Calculated properties

Crystal & Case & Theory & Remark & Quadrupole coupling constant C_Q of ¹¹⁵In [MHz] & Electric field gradient asymmetry parameter \\
\hline
a-InGaZnO$_4$ at a low density of 4.75 g/cm³ & In atom (with a share of the trapped electrons; neighbours O at 2.10, 2.23, 2.31, 2.43 and 2.45 Å; nearest metal In at 2.81 Å; 2.02 Å from the defect) at an O vacancy (charge 0; the missing O was bonded to 3 In and 1 Ga; nearest metals In at 2.0 Å, Ga at 2.0 Å, In at 2.2 Å, In at 2.5 Å and Zn at 3.5 Å) & r2SCAN & such values missed their lab check, which had only other elements; a learned potential made the glass & -329 & 0.21 \\